LDA gives CaMnOS in Cmc21 (remark: not the ground state; doubtful: it includes the strain energy of another functional's geometry) a heat of formation of -1.9 eV per atom.
GAM predicts that a LaInO(100) slab in P4/nmm (4.0 Å film) (remark: doubtful: it includes the strain energy of another functional's geometry) has a surface formation energy of 0.7 J/m².
PBEsol predicts that Ta₄Nb₅Rh in P4/mmm has a bulk modulus K of 203 GPa.
PBEsol predicts that a neutral Al vacancy in GaAl2As2Sb in Imm2 (30-atom cell, from the pure elements) has a formation energy E_f of 3.3 eV.
HSE06 gives a two-dimensional (2D) nanosheet of WTe₂ in P-6m2 (2 layers) a calculated minimum direct band gap of 1.419 eV.
r2SCAN predicts that a neutral Pd vacancy (site 2 of 4) in Ca2ZrPd9 in P4/mmm (24-atom cell) has a DOS within ~0.4 eV of E_F of 0.515 states/eV per atom.
r2SCAN predicts that a RhCo₈(100) slab in I4/mmm (11.2 Å film) has a surface formation energy of 2.6 J/m².
PBEsol predicts that the (001) surface of Ir2Ni in I4/mmm (10.8 Å film) has a surface formation energy of 3.4 J/m².